First-principles data

Within r2SCAN meta-GGA, Ba(SCN)Cl [P21/m] is found to have a low-frequency dielectric constant of 7.1.

Within HSE06 with spin–orbit coupling, holes in Ca4Bi2Te [I-42d] is found to have a maximum S²σ/τ at 300 K for abs(S) ≥ 100 μV/K of 2.7 ×10¹⁰ W/(m K² s).